When (CH3)2NNH2 on PF3-precovered Rh(111) (3.0 PF3/nm²) (1.01 nm² cell) is calculated with rev-vdW-DF2, the shortest bond from adsorbate N to surface Rh is 2.15 Å, the C-N bond length within the adsorbate is 1.48 Å and the N-N bond length within the adsorbate is 1.49 Å.